Calculated properties

Formula, Case, Functional, Remark, Result
gas-phase reaction SiF3(NEt2) → SiHF3 + EtN=CHMe, -, ωB97M(2)//PBE0-D3(BJ), not checked against measurements, reaction enthalpy at 298 K 146.5 kJ mol⁻¹
gas-phase reaction CH3NHCCH → CH3NCCH + H, -, rev-vdW-DF2//PBE0-D3(BJ), not checked against measurements, reaction enthalpy at 298 K 329.7 kJ mol⁻¹
gas-phase reaction H2O2 → 2 OH, -, r2SCAN-D4//PBE0-D3(BJ), not checked against measurements, reaction enthalpy at 298 K 192.0 kJ mol⁻¹
gas-phase reaction Ru(C2H5)Cp(CO) + HOSiH2OSiH2OH → RuH(OSiH2OSiH2OH)(C2H5)Cp(CO), second reactant: a molecular model of a pair of neighbouring silanols; surface modeled: silica, PW6B95-D3(BJ)//ωB97X-D3(BJ), "not checked against measurements; a species has a lower, rearranged form", enthalpy of reaction at 298 K 25.7 kJ mol⁻¹
the gas-phase protolysis Ru(C2H5)Cp(CO)2 + H2O2 → Ru(OOH)Cp(CO)2 + C2H6, -, r2SCAN-D4//ωB97X-D3(BJ), the same calculation in ωB97M-V missed its lab check on transition metals' reaction enthalpies, enthalpy of reaction at 298 K -32.0 kJ mol⁻¹
homogeneous gas reaction in which IrH(CO)4 and Al(CH3)3 swap ligands to yield Ir(CH3)(CO)4 and AlH(CH3)2, -, PW6B95-D3(BJ)//ωB97X-D3(BJ), not checked against measurements, enthalpy of reaction at 298 K 74.1 kJ mol⁻¹
Ta(CH3)3Cl + HCl abstraction channel of the gas-phase H + Ta(CH3)3Cl2 reaction, -, r2SCAN-D4//ωB97X-D3(BJ), the same calculation in ωB97M-V missed its lab check on transition metals' reaction enthalpies; strong spin-orbit coupling is left out, enthalpy of reaction at 298 K 4.1 kJ mol⁻¹
"MoO2F2 + CH3OH → MoO(CH3O)(OH)F2 (addition, gas phase)", -, r2SCAN-D4//ωB97X-D3(BJ), not checked against measurements, enthalpy of reaction at 298 K -63.1 kJ mol⁻¹
the gas-phase reaction CHCOH → CHCO + H, -, CCSD(T)//PBE0-D3(BJ), -, reaction enthalpy at 298 K 300.4 kJ mol⁻¹
"WOF4 + NH3 → W(NH2)(OH)F4 (addition, gas phase)", -, CCSD(T)//ωB97X-D3(BJ), not checked against measurements, enthalpy of reaction at 298 K 20.5 kJ mol⁻¹
the gas-phase addition MoO2F2 + Si2H6 → Mo(SiH3O)2F2, -, PBE0-D3(BJ)//ωB97X-D3(BJ), not checked against measurements, enthalpy of reaction at 298 K -113.5 kJ mol⁻¹
vapor-phase SiCl2 insertion into a bond of CuCl producing Cu(SiCl3), -, CCSD(T)//ωB97X-D3(BJ), the same calculation in ωB97M-V missed its lab check on transition metals' reaction enthalpies, enthalpy of reaction at 298 K -178.4 kJ mol⁻¹
gas-phase protolysis Rh(CH2CHCHCH2)Cp + HCOOH → Rh(CH2CHCHCH2)(HCOO) + CpH, -, r2SCAN-D4//ωB97X-D3(BJ), the same calculation in ωB97M-V missed its lab check on transition metals' reaction enthalpies, enthalpy of reaction at 298 K 93.2 kJ mol⁻¹
the gas-phase reaction Sc(acac)3 → Sc(acac)2 + acac, acac: acetylacetonate, ωB97M-V//PBE0-D3(BJ), not checked against measurements, reaction enthalpy at 298 K 492.9 kJ mol⁻¹
oxidative addition Mo(CO)5(g) + SiH4(g) → MoH(SiH3)(CO)5(g), -, PBE0-D3(BJ)//ωB97X-D3(BJ), "the same calculation in ωB97M-V missed its lab check on transition metals' reaction enthalpies; a species has a lower, rearranged form", enthalpy of reaction at 298 K -24.9 kJ mol⁻¹
the gas-phase reaction Si(CH3)3(OCH3) + Si(NH2)4 → Si(CH3)3(NH2) + Si(NH2)3(OCH3), second reactant: a molecular model of an amino group; surface modeled: silicon nitride, PBE0-D3(BJ)//ωB97X-D3(BJ), not checked against measurements, enthalpy of reaction at 298 K 2.8 kJ mol⁻¹
gas-phase oxidative addition RhCp(CO) + CH3OH → RhH(CH3O)Cp(CO), -, ωB97M-V//ωB97X-D3(BJ), this method missed its lab check on transition metals' reaction enthalpies, enthalpy of reaction at 298 K -45.6 kJ mol⁻¹; Gibbs free energy of reaction at 100 °C and 1 bar 18.3 kJ mol⁻¹; Gibbs free energy of reaction at 200 °C and 1 bar 36.0 kJ mol⁻¹; Gibbs free energy of reaction at 300 °C and 1 bar 53.5 kJ mol⁻¹; Gibbs free energy of reaction at 400 °C and 1 bar 71.0 kJ mol⁻¹
gas-phase reaction Si2H6 → 2 SiH3, -, optB88-vdW//PBE0-D3(BJ), not checked against measurements, reaction enthalpy at 298 K 300.2 kJ mol⁻¹
gas-phase reaction Si(NMe2)3(OMe) → SiH(NMe2)3 + HCHO, -, r2SCAN-D4//PBE0-D3(BJ), not checked against measurements, reaction enthalpy at 298 K 211.1 kJ mol⁻¹
the gas-phase addition MoO2F2 + Si2H6 → MoO(SiH3O)(SiH3)F2, -, ωB97M-V//ωB97X-D3(BJ), not checked against measurements, enthalpy of reaction at 298 K -70.7 kJ mol⁻¹; Gibbs free energy of reaction at 100 °C and 1 bar -15.5 kJ mol⁻¹; Gibbs free energy of reaction at 200 °C and 1 bar 0.1 kJ mol⁻¹; Gibbs free energy of reaction at 300 °C and 1 bar 15.6 kJ mol⁻¹; Gibbs free energy of reaction at 400 °C and 1 bar 31.0 kJ mol⁻¹
gas-phase reaction Al(CH3)Cl2 → AlCl2 + CH3, -, r2SCAN-D4//PBE0-D3(BJ), not checked against measurements, reaction enthalpy at 298 K 323.3 kJ mol⁻¹
the gas-phase ligand exchange NbF5 + SiH(CH3)3 → NbHF4 + SiF(CH3)3, -, PW6B95-D3(BJ)//ωB97X-D3(BJ), not checked against measurements, enthalpy of reaction at 298 K 5.6 kJ mol⁻¹
gas-phase reaction cyclo[C(CH3)(SiCl3)CHCHCHCH] → MeCp + SiCl3, -, PBE0-D3(BJ), not checked against measurements, reaction enthalpy at 298 K 280.2 kJ mol⁻¹; reaction entropy at 298 K and 1 bar 205 J/(mol K)
gas-phase reaction InI3 + H2S → InI2(SH) + HI, -, r2SCAN-D4//PBE0-D3(BJ), not checked against measurements, reaction enthalpy at 298 K 49.7 kJ mol⁻¹